First-principles data

2H-MoSe₂, Sr_Mo defect | DFT-HSE06 (remark: this charge state isn't settled) | d_min(Sr–Se), q = -3: 2.78 Å | Δr(Sr) from the lattice site, q = -3: 0.01 Å
amorphous In-Zn mixed oxide with a molar In-to-Zn ratio of 1:5, Zn atom (bonded to 4 O at 1.94 to 2.00 Å) (the lower in coupling of 2 such), pristine, quenched model 3 | LAK on r2SCAN geometries (remark: such values missed their lab check; a learned potential made the glass) | ⁶⁷Zn quadrupolar coupling constant C_Q: -10.8 MHz
Ni in No. 225, close-packed step with a triangular microfacet (type B) between (111) terraces, 1 ML high, unreconstructed | r2SCAN+rVV10 on rescaled PBEsol geometries (remark: not checked against measurements; not resolved from the numerical error) | step-step repulsion strength A (energy per length A/w² at step spacing w): 33 meV Å
2H-MoTe₂, Ba_Mo defect | r2SCAN+rVV10 (remark: the spin is unsure) | unpaired-electron count n_unp at a net charge of +1: 1 | unpaired-electron count n_unp at a net charge of -1: 1 | local magnetic moment on the Ba atom in charge state +1, within its PAW sphere: 0.01 Bohr magnetons | local magnetic moment on the Ba atom in charge state -1, within its PAW sphere: 0.01 Bohr magnetons
c-Si, nearest-neighbor Coᵢ–Sn_Si pair, charge +1, spin 1, about C2v symmetry, nucleus: Si with 4 Si at 2.36 to 2.39 Å and 1 Co at 2.70 Å, 2.7 Å from the atom with the most spin | DFT-HSE06 (remark: the isotropic part lacks core polarization) | ²⁹Si Fermi contact term: -5.71 MHz | A_dip(²⁹Si) (A∥ = A_iso + 2A_dip): 0.64 MHz
gaseous Cu(OH)2, name: dihydroxocopper | binary-encounter-Bethe (BEB) theory on G0W0 levels//ωB97X-D3(BJ) (remark: not checked against measurements) | maximum total electron ionization cross section σ_max: 7.56 Å² | electron energy at the ionization cross section maximum: 107 eV
polar Pca2₁ ZrO₂ containing Y on 12.5% of cation sites together with compensating O-site vacancies on 3.12% of O sites, biaxially strained (-2%) (001) film, one Zr₂₈Y₄O₆₂ special quasi-random supercell, monodomain state, direction 1 the long axis and direction 3 the polar axis, with P measured from fluorite | r2SCAN+rVV10 (remark: not checked against measurements; a more distorted form of the stress-free polar phase is lower; linear only in small strains) | elastic tensor component C11: 318 GPa | elastic tensor component C22: 379 GPa | elastic tensor component C33: 411 GPa | elastic tensor component C23: 161 GPa | elastic tensor component C13: 117 GPa | elastic tensor component C12: 207 GPa
HF-modified Ge(100) (6.3 HF nm⁻² added to the bare p(2×2) buckled-dimer surface), recoil ejection of HF from the surface, 1.415 eV recoil of HF as a whole along the outward surface normal, no covalent bonds to the surface, F outermost, 1.28 nm² cell, 0 K, single trajectory | r2SCAN molecular dynamics (remark: may be off, as the trajectory didn't conserve energy well) | normal component of the HF kinetic energy after 14.8 fs: 1.20 eV | normal component of the HF kinetic energy after 29.8 fs: 0.98 eV | normal component of the HF kinetic energy after 47.8 fs: 0.78 eV | normal component of the HF kinetic energy after 65.8 fs: 0.64 eV | normal component of the HF kinetic energy after 86.8 fs: 0.53 eV | normal component of the HF kinetic energy after 110.8 fs: 0.44 eV
TSA/clean In₀.₅Ga₀.₅As(110), molecular adsorption, coverage 0.69 nm⁻² | RPBE-D3//r2SCAN+rVV10 (remark: the same calculation in r2SCAN+rVV10 missed its lab check; the alloy is an ordered stand-in) | energy of adsorption, negative when adsorption is favorable: -0.63 eV
BAs:Ge (F-43m, N_Ge = 5.7×10²⁰ cm⁻³, 1.56% of As sites), periodically repeated neutral dopants, lattice constants fixed at the undoped r2SCAN values, no SOC | LAK on r2SCAN geometries (remark: not checked against measurements) | Fermi level penetration into the valence band (rigid bands of the pure host, same hole density): 0.249 eV | Fermi-level DOS of the undoped crystal in the rigid-band approximation (RBA) at the same hole density p: 3.6e+21 per eV per cm³
hexagonal BN, nearest-neighbor V_N–Mg_B pair, at the measured lattice, charge -1, spin 1/2, about Cs symmetry, nucleus: N with 3 B at 1.43 to 1.46 Å, 1.46 Å from the atom with the most spin, mean of 2 alike | r2SCAN on HSE06 geometries | C_Q(¹⁴N): -0.46 MHz | atomic spin population (Voronoi partitioning): 0.007 electrons
O₂ adsorption on the bare tetragonal-phase SrTiO₃(001) slab, TiO₂ termination, molecular adsorption, coverage 0.83 nm⁻² | r2SCAN+rVV10 (remark: the real surface's reconstruction is left out) | adsorbate net charge from Bader analysis: -0.01 e | vacuum level shift upon adsorption: -0.16 eV | absolute value of the Hirshfeld magnetic moment on the adsorbate: 1.95 Bohr magnetons
amorphous In-Ga mixed oxide with a molar In-to-Ga ratio of 3:1, O atom (bonded to 1 In and 2 Ga; to 3 In and 1 Ga without the defect; 1.88 Å from the defect) at an O vacancy (charge +2; the missing O was bonded to 2 In and 2 Ga; nearest metals Ga at 2.0 Å, Ga at 2.1 Å, In at 2.6 Å, In at 2.7 Å and In at 3.6 Å) | DFT-r2SCAN (remark: such values missed their lab check; a learned potential made the glass) | C_Q (e²qQ/h) of ¹⁷O: 5.93 MHz | quadrupole asymmetry parameter η: 0.34
wurtzite AlN in No. 186, nearest-neighbor Zr_Al–B_Al pair, charge +1, atom: Zr with 5 N at 2.03 to 2.86 Å, part of the defect | HSE06 ΔSCF on r2SCAN geometries (remark: such values missed their lab check, which had only other elements) | Zr 3d binding energy minus that of zirconium substituting for aluminum in charge state +1: -0.02 eV
formation of NH₂* and H* from NH₃* on the Rh(111) slab with EtCp preadsorbed at a surface density of 1.9 nm⁻², 1.57 nm² surface supercell | harmonic transition-state theory on rev-vdW-DF2 (remark: this method missed its lab check on clean surfaces' barriers) | log10(k_1/s⁻¹), forward step, T = 200 °C: 3.6 | log10(k_1/s⁻¹), forward step, T = 300 °C: 5.2 | log10(k_1/s⁻¹), forward step, T = 400 °C: 6.4 | 300 °C reverse rate constant per site at unit coverages, log10(k/s⁻¹): 4.6 | decadic logarithm of the reactive sticking coefficient at 300 °C in the absence of blocking by the layer: -5.1
the reaction SiH3Cl* → SiH3* + Cl* on Ni/Si-terminated NiSi(111) precovered with 0.6 iPr-dad per nm², 1.54 nm² cell, iPr-dad: 1,4-diisopropyl-1,4-diazabutadiene | harmonic transition-state theory on RPBE//rev-vdW-DF2 (remark: an adsorbed state may be short-lived; the saddle is mainly another motion than the bond's breaking; further bonds break past the saddle) | log10(k_1/s⁻¹), forward step, T = 200 °C: 8.9 | log10(k_1/s⁻¹), forward step, T = 300 °C: 9.3 | log10(k_1/s⁻¹), forward step, T = 400 °C: 9.6